r2SCAN meta-GGA gives a neutral native S interstitial in MnS [#119] (32-atom simulation cell, Mn-rich chemical potentials) a formation energy of 4.6 eV. SevenNet-0 (machine-learned potential) gives a neutral vacant Al site (4-fold site) in Al4GeO8 [#12] (26-atom supercell, referenced to the pure elements) a formation energy of 11.6 eV. revTPSS gives a neutral In-on-As antisite in InAlAsSb [R3m] (28-atom cell, from the pure elements) (remark: doubtful: it includes the strain energy of another functional's geometry) a formation energy of 1.0 eV. GGA-PBEsol gives a neutral C interstitial in rutile TiO2 [P42/mnm] (24-atom cell, O-rich) a formation energy of 4.9 eV. revPBE predicts that a neutral vacant W site in O4TaW [#113] (24-atom supercell, referenced to the pure elements) (remark: doubtful: it includes the strain energy of another functional's geometry) has a formation energy of -0.6 eV. AM05 predicts that a neutral native In interstitial in InRbS2 [#140] (32-atom supercell, referenced to the pure elements) (remark: doubtful: it includes the strain energy of another functional's geometry) has a formation energy of 3.4 eV. AM05 gives a neutral vacant Ge site (next to 3 Ge and 1 Si) in ordered Sn0.125Si0.375Ge0.5 [#6] (32-atom supercell, referenced to the pure elements) (remark: doubtful: it includes the strain energy of another functional's geometry) a formation energy of 1.1 eV. RPBE predicts that a neutral vacant H site in CdClHO [#186] (32-atom supercell, referenced to the pure elements) (remark: doubtful: it includes the strain energy of another functional's geometry) has a formation energy of 2.8 eV.